Simulation summary

According to HISS, the (001) surface plane of orthorhombic LaCoGe₂ (space group #63) (12.6-Å-thick slab) (remark: doubtful: it includes the strain energy of another functional's geometry) has a specific surface energy of 1.3 J/m^2.
According to HSE, the (010) surface plane of orthorhombic HfIrAl₂ (space group #63) (19.1-Å-thick slab) has a density of states within about 0.2 eV of the Fermi energy of 0.226 states/eV per atom.
At the OFR2 level, tin-site lead (Pb_Sn) in hexagonal Ti₃Sn (dopant: Pb, 25%) shows a density of states within about 0.4 eV of the Fermi energy of 1.212 states/eV per atom.
According to r2SCAN+rVV10, a neutral vacant nickel site (Va_Ni) in tetragonal Ir₃NiSi₂ (space group #115) (24-atom host supercell, chemical potentials taken from the elemental phases) has an E_form of 1.8 eV.
At the optB88-vdW level, the (110) surface plane of tetragonal ZrV₄Ru₅ (space group #123) (8.4-Å-thick slab) (remark: doubtful: it includes the strain energy of another functional's geometry) shows a specific surface energy of 2.6 J/m^2.
According to SevenNet-0 (machine-learned potential), tetragonal MgLa₂Y (space group #99) (remark: without LO-TO splitting) has a highest optical phonon frequency at Γ of 168 cm⁻¹.
At the GGA-PBEsol level, a neutral vacant scandium site (Va_Sc) (site 3 of 3) in tetragonal Sc₅PtNi₄ (space group #123) (40-atom host supercell, chemical potentials taken from the elemental phases) shows an E_form of 2.9 eV.
At the SOGGA level, monoclinic CaSb₇Te₆ (space group #8) (dopant pair: middle) shows a theoretical HOMO-LUMO energy gap ΔEHL of 0.000 eV.
At the PET-OMAD-S (machine-learned potential) level, the (110) surface plane of tetragonal Ti₄RuAg (space group #123) (4.2-Å-thick slab) shows a specific surface energy of 1.9 J/m^2.
At the r²SCAN level, tellurium-site arsenic (As_Te) (site 2 of 2) in hexagonal ZrTe₂ (space group #186) (on 1 of 16 sublattice sites) (remark: doubtful: the average over energy may be far from the value at the Fermi level itself, and can even change the other way) shows a density of states within about 0.4 eV of the Fermi energy of 0.237 states/eV per atom.
At the r²SCAN level, rhombohedral LaTiO₃ (space group #167) shows a density of states within about 0.4 eV of the Fermi energy of 0.480 states/eV per atom.
At the revTPSS level, cubic Cs₂KMoCl₆ (space group #225) (remark: doubtful: it includes the strain energy of another functional's geometry) shows a heat of formation of -1.6 eV atom⁻¹.
At the rMS-RPBEl level, copper-site platinum (Pt_Cu) in tetragonal Nb₄CuSi (space group #124) (on 1 of 4 sublattice sites) shows a density of states within about 0.4 eV of the Fermi energy of 0.851 states/eV per atom.
According to HSE, orthorhombic ScPt₂Ge (space group #63) has a volume per atom of 17 Å^3/atom.
At the r²SCAN level, a neutral vacant iron site (Va_Fe) (8-fold site) in tetragonal Fe₃Co₄Si (space group #139) (32-atom host supercell, chemical potentials taken from the elemental phases) shows an E_form of 2.1 eV.
According to rVV10, tellurium-site selenium (Se_Te) in tetragonal UAsTe (space group #129) (on 1 of 8 sublattice sites) (remark: doubtful: it includes the strain energy of another functional's geometry) has a ΔE_sub of -0.7 eV.
At the GGA-PBEsol level, a neutral vacant arsenic site (Va_As) (site 4 of 4) in monoclinic In₄AlPAs₄ (space group #8) (30-atom host supercell, chemical potentials taken from the elemental phases) (remark: doubtful) shows an E_form of 2.6 eV.
According to HSE12, a neutral vacant aluminum site (Va_Al) (site 5 of 5) in monoclinic Al₅As₄Sb (space group #8) (50-atom simulation cell) (remark: doubtful) has a theoretical width of the largest electronic gap close to EF of 0.904 eV and a net spin magnetic moment per cell of 3 μB.
At the MACE-MPA-0 (machine-learned potential) level, orthorhombic Pb₄CdTeS₄ (space group #71) (remark: doubtful: the cell and its end members may not have kept one structure) shows a ΔH_mix relative to Pb₄CdTe₅ (Immm) and Pb₄CdS₅ (Immm) of 28.86 meV/atom.
According to HSE, rhombohedral NaGdSe₂ (space group #166) has a theoretical width of the largest electronic gap close to EF of 2.323 eV, a theoretical HOMO-LUMO energy gap ΔEHL of 2.323 eV and a maximum local spin moment of 7.032 μB.
According to HSE, a (100) film of CoCu2Al4 (about 12 Å thick (on the ordered crystal's own axes), with Mg for the outermost Al) has a density of states within about 0.2 eV of the Fermi energy of 0.355 states/eV per atom.
According to GGA-PBEsol, orthorhombic Co₅B₂Si (space group #69) has a density of states within about 0.4 eV of the Fermi energy of 0.985 states/eV per atom, a degree of spin polarisation around EF of -23.99 % and a maximum local spin moment of 0.602 μB.
According to HSE, rhombohedral BiInO₃ (space group #161) has a heat of formation of -1.3 eV atom⁻¹.
At the HSE12s level, palladium-site zinc (Zn_Pd) in rhombohedral Sc₄PdNi₂Cu (space group #166) (on 1 of 4 sublattice sites) shows a density of states within about 0.4 eV of the Fermi energy of 0.535 states/eV per atom.
At the GGA-PBEsol level, a neutral vacant sulfur site (Va_S) in tetragonal PdPt₃S₄ (space group #84) (32-atom host supercell, chemical potentials taken from the elemental phases) shows an E_form of 3.7 eV.
At the DD-RSH-CAM level, boron-site germanium (Ge_B) in rhombohedral Be₂H₄BNO₃F₂ (space group #146) (on 1 of 4 sublattice sites) shows a theoretical HOMO-LUMO energy gap ΔEHL of 5.640 eV, a net spin magnetic moment per cell of 1 μB and a maximum local spin moment of 0.152 μB.
At the GGA-PBEsol level, indium-site gallium (Ga_In) in tetragonal ScAg₂In₄ (space group #123) (on 1 of 16 sublattice sites) shows a ΔE_sub of 0.0 eV.
At the PET-OMat-S (machine-learned potential) level, trigonal InAlPSb (space group #156) shows a K0 of 48 GPa.
At the r²SCAN level, the (010) surface plane of bowieite (Rh₂S₃) (11.9-Å-thick slab) shows an average nearest-neighbor distance of 2.300 Å, a slab thickness between the outermost nuclei of 11.32 Å and a minimum distance between any two atoms of 2.234 Å.
At the r2SCAN+rVV10 level, the (001) surface plane of triclinic MnIr₂Ni₆ (space group #2) (5.4-Å-thick slab) (remark: not the ground state; doubtful: it includes the strain energy of another functional's geometry) shows a specific surface energy of 2.8 J/m^2.
According to BEEF-vdW, indium-site zinc (Zn_In) in hexagonal CaAu₂In (space group #194) (on 1 of 8 sublattice sites) has a density of states within about 0.4 eV of the Fermi energy of 0.438 states/eV per atom.
At the GGA-PBEsol level, monoclinic Hf₃ZrCo₄Zn₄ (space group #8) shows a density of states within about 0.4 eV of the Fermi energy of 0.582 states/eV per atom and a ΔH_mix relative to ZrCoZn (Cmcm) and HfCoZn (Cmcm) of 0.695 meV/atom.